DFT results

A vacancy–Hf defect pair (V_{Al}–Hf_{Al}) in theta-Al2O3 (charge +1, spin 3/2, on the Al site with 4 O at a mean 1.77 Å and the Al site with 4 O at a mean 1.77 Å, about Cs symmetry, nucleus: Al with 4 O at 1.74 to 1.80 Å, 1.8 Å from the atom with the most spin, mean of 2 alike) was studied in r2SCAN on HSE06 geometries (remark: the ground state is unsure), where its quadrupole coupling eQVzz/h of ²⁷Al equals -6.56 MHz and its net spin on the atom (in its Voronoi cell) equals -0.004 electrons.
A Na atom occupying an Al lattice site (Na_{Al}) in wurtzite AlN (space group P63mc) (charge +1, spin 3/2, about C3v symmetry, nucleus: Al with 4 N at 1.86 to 1.90 Å, 3.22 Å from the atom with the most spin, mean of 3 alike) was studied in DFT-HSE06, where its quadrupole coupling eQVzz/h of ²⁷Al equals -2.88 MHz, its field-gradient asymmetry η equals 0.38, its net spin on the atom (in its Voronoi cell) equals -0.003 electrons, its net s spin on the atom (in its PAW sphere) equals -0.001 electrons, its net p spin on the atom (in its PAW sphere) equals -0.002 electrons and its net d spin on the atom (in its PAW sphere) equals 0.001 electrons.